Calculated properties

| crystal | system | method | remark | O 1s binding energy (referenced to the vacuum level of the adsorbate-free surface, calibrated to one measured line) [eV] | O 1s core-level shift with respect to the substrate line [eV] |
|---|---|---|---|---|---|
| hydroxylated monoclinic HfO2(-111), with 2.3 terminal OH and 2.3 bridging OH per nm² | O atom (in C2CoNO3; bonded to C; one of 2 alike) of the adsorbed product of the step Co(CO)3(NO) → Co(CO)2(NO)* + CO, coverage 0.76 per nm² | PBEsol ΔSCF on r2SCAN+rVV10 geometries | its lab check passed, but had no case like this; the product may have lower forms; less sure, as electrons probably drifted into a level that the hole pulls down | 538.23 | 2.88 |
| amorphous SiO2 slab with 2.1 –OSiMe3/nm² and 2.1 OH/nm² on its surface | O atom (in C11H20O2; bonded to C, and to Si of the surface; accepting an H bond from O) of reacted 2,2,6,6-tetramethyl-3,5-heptanedione (enol) (turned into C12H23O2 (with CH3 from the slab, on Si)), adsorbed at a surface density of 0.69 × 10¹⁴ per cm² | HSE06 ΔSCF on r2SCAN+rVV10 geometries | its lab check passed, but had no case like this; one small patch, and a learned potential made the glass; the surface is metastable, as it has a lower form; other products may be lower | 536.49 | -1.06 |